Calculated properties

When IrIn$_3$Sn [C2/m] is calculated with r²SCAN, the principal component of the electric field gradient at the tin site is 16.2 ×10²¹ V/m² and the Sn-site field-gradient asymmetry parameter is 0.18. When La$_6$IrO$_{12}$ [R-3] is calculated with r²SCAN, the principal component of the electric field gradient at the lanthanum site is -19.7 ×10²¹ V/m², the La-site field-gradient asymmetry parameter is 0.56, the magnitude of the La quadrupole coupling constant is 98.2 MHz and the highest La NQR frequency is 20.4 MHz. When TlHg$_2$InBr$_8$ [P-1] is calculated with r2SCAN+rVV10, the principal component of the electric field gradient at the thallium site is -10.3 ×10²¹ V/m², the Tl-site field-gradient asymmetry parameter is 0.49, the principal component of the electric field gradient at the indium site is -10.4 ×10²¹ V/m², the In-site field-gradient asymmetry parameter is 0.06, the magnitude of the In quadrupole coupling constant is 195 MHz and the highest In NQR frequency is 32.5 MHz. When Nb$_3$C$_2$S [P6$_3$/mmc] is calculated with r²SCAN, the principal component of the electric field gradient at the carbon site is 0.00 ×10²¹ V/m², the principal component of the electric field gradient at the sulfur site is 4.09 ×10²¹ V/m², the S-site field-gradient asymmetry parameter is 0.00, the magnitude of the S quadrupole coupling constant is 6.86 MHz and the highest S NQR frequency is 3.43 MHz. We ran r2SCAN+rVV10 on SnTaTe$_2$ [P6$_3$/mmc] and found that its principal component of the electric field gradient at the tin site is 10.5 ×10²¹ V/m², its Sn-site field-gradient asymmetry parameter is 0.00, its principal component of the electric field gradient at the tantalum site is -13.7 ×10²¹ V/m², its Ta-site field-gradient asymmetry parameter is 0.00, its magnitude of the Ta quadrupole coupling constant is 1052 MHz and its highest Ta NQR frequency is 225 MHz. When SrMoCoP$_2$ [I-4m2] is calculated with r²SCAN, the principal component of the electric field gradient at the strontium site is -4.62 ×10²¹ V/m², the Sr-site field-gradient asymmetry parameter is 0.01, the magnitude of the Sr quadrupole coupling constant is 34.1 MHz, the highest Sr NQR frequency is 5.68 MHz, the principal component of the electric field gradient at the molybdenum site is 4.64 ×10²¹ V/m² and the Mo-site field-gradient asymmetry parameter is 0.01. We ran r2SCAN+U on KLiCeI$_5$ [C2/c] and found that its principal component of the electric field gradient at the potassium site is 1.60 ×10²¹ V/m², its K-site field-gradient asymmetry parameter is 0.57, its magnitude of the K quadrupole coupling constant is 2.33 MHz, its highest K NQR frequency is 1.23 MHz, its principal component of the electric field gradient at the lithium site is 0.017 ×10²¹ V/m² and its Li-site field-gradient asymmetry parameter is 0.66. When VWB$_2$ [Pmc2$_1$] is calculated with r²SCAN, the principal component of the electric field gradient at the vanadium site is 0.39 ×10²¹ V/m², the V-site field-gradient asymmetry parameter is 0.16, the magnitude of the V quadrupole coupling constant is 0.484 MHz, the highest V NQR frequency is 0.103 MHz, the principal component of the electric field gradient at the tungsten site is 5.27 ×10²¹ V/m² and the W-site field-gradient asymmetry parameter is 0.71.